First-principles data

* MgNiIrAl in F-43m: r2SCAN meta-GGA unscreened intraband plasma energy 4.68 eV, smallest principal value of unscreened ħω_p 4.16 eV, lowest-energy plasmon 18.56 eV, localized surface plasmon resonance quality factor −ε1/ε2 at 633 nm 0.53, fraction of incident sunlight absorbed by an opaque specimen 36 %, T_vis of a 10 nm film 31 %
* La2NiGa in P21/m: r2SCAN meta-GGA unscreened intraband plasma energy 2.62 eV, smallest principal value of unscreened ħω_p 2.12 eV, lowest-energy plasmon 12.15 eV, fraction of incident sunlight absorbed by an opaque specimen 44 %, T_vis of a 10 nm film 22 %, hyperbolic spectral bandwidth Δ(ħω) 0.00 eV